Q: What does DFT-PBEsol give for lanthanum palladium silicide (LaPdSi) (P-6m2) (+2.4% [1-100] uniaxial strain, lateral dimensions fixed) (remark: without LO-TO splitting)?
A: The top optical phonon is 289 cm-1.

Q: What does r2SCAN+SOC give for TaTiSi2As2 (P4mm)?
A: The energy of formation is -0.62 eV/atom.

Task: estimate the DFT-HSE06 result for InGa3P2Sb2 (Pm).
Answer: density of states within about 0.2 eV of the Fermi level 0.009 states/eV per atom

Q: What does MS1 give for lanthanum yttrium thallium sulfide (LaYTl2S4) (P2/m) (+2.4% equibiaxial strain in (001))?
A: The energy relative to the unstrained cell is 8.167 meV/atom and the mean in-plane stress, positive in tension is 1.996 GPa.

Q: What does DFT (LDA) give for PbGeSi6 (Cm) (remark: without LO-TO splitting)?
A: The top optical phonon is 480 cm-1.

Q: What does MACE-MPA-0 (machine-learned potential) give for Nb4Pt (C2/m)?
A: The shear modulus (Hill average) is 62.08 GPa, the Young's modulus (Hill average) is 169.8 GPa, the Poisson's ratio (Hill average) is 0.368, the longitudinal speed of sound in a polycrystal is 5.266 km/s, the transverse speed of sound in a polycrystal is 2.408 km/s and the elastic Debye temperature is 310.7 K.

Task: estimate the PET-OMAD-S (machine-learned potential) result for Ge4Si3C (P3m1).
Answer: lowest optical phonon at the zone centre (negative if imaginary) 59.11 cm⁻¹

Q: What does DFT-r2SCAN give for the Ag-Ga compound Ag6Ga (C2/m)?
A: The volume is 17.1 Å³/atom.

Task: estimate the DFT-r2SCAN result for tin hafnium oxide (Sn2HfO4) (P42/mbc).
Answer: calculated band gap 2.22 eV

Q: What does TASK give for lanthanum rhodium hydride (LaRhH6) (R-3m)?
A: The mean electron mass is 0.57 m_e.

Task: estimate the rev-vdW-DF2 result for La2CuPS5 (Ima2).
Answer: calculated band gap 1.66 eV

Q: What does HISS+SOC give for the Sr-La-Ag-Sn compound SrLaAg2Sn2 (P-3m1)?
A: The calculated band gap is 0.00 eV.

Task: estimate the BEEF-vdW result for Pb3SnS4 (R-3m).
Answer: volume 27.3 Å³/atom

Task: estimate the optPBE-vdW result for Ti2SiGe3 (P3m1).
Answer: volume 24.4 Å³/atom

Task: estimate the PET-MAD-S 1.6 (machine-learned potential) result for scandium gallium aluminum nitride (Sc2GaAl3N6) (P3m1).
Answer: lowest optical phonon at the zone centre (negative if imaginary) 103.8 cm⁻¹, mean lattice thermal conductivity at 300 K 11.43 W/(m K), lattice thermal conductivity across the c axis at 300 K 11.95 W/(m K), lattice thermal conductivity along the c axis at 300 K 10.38 W/(m K) and mean lattice thermal conductivity at 300 K with a single isotope of each element 11.49 W/(m K)

Q: What does HSE03 give for the In-Mg-Bi compound InMgBi (F-43m) (3 GPa) (remark: without LO-TO splitting)?
A: The top optical phonon is 156 cm-1.